First-principles data

Sc5AuAl4 [P4/mmm] / PBEsol (remark: without LO-TO splitting) / maximum zone-center phonon frequency (no LO-TO splitting): 288 cm^-1
Cr1 K1 S2 [R3m], Ti substituting for Cr, 1 in 7 / TM (remark: doubtful) / calculated largest spacing between adjacent energy levels near the Fermi level: 1.057 eV / calculated energy gap between occupied and unoccupied states: 0.420 eV
As1 Rh1 Zr1 [P-62m], (10-10)-oriented surface, 17.2 Å film / r²SCAN (remark: doubtful: the cell's symmetry or starting geometry may have kept it from a lower structure) / electronic DOS in a window of about ±0.2 eV centered on the Fermi energy: 0.487 states/eV per atom
TiNb2Ru4Al [R-3m], neutral Ti-on-Nb antisite, 32-atom cell, from the pure elements / r2SCAN+SOC / energy of formation: -1.2 eV
As2 Au1 Ba2 Cu1 [P-6m2] / vdW-DF-C09 / electronic DOS in a window of about ±0.2 eV centered on the Fermi energy: 0.099 states/eV per atom
Al2 Co1 [P4/mmm], neutral missing Co atom, 24-atom cell, Al-rich / PBEsol / energy of formation: 0.8 eV
C1 Ge6 [C2/m] / r²SCAN / lattice parameter a: 16.54 Å / lattice parameter b: 3.791 Å / c: 9.343 Å
VRh3 [Pm-3m], Co substituting for V, 1 in 8 / vdW-DF-cx / electronic DOS in a window of about ±0.4 eV centered on the Fermi energy: 0.879 states/eV per atom / spin polarization around the Fermi energy: -4.98 % / total spin magnetic moment of the cell: 3.487 Bohr magnetons / largest on-site spin moment: 1.968 Bohr magnetons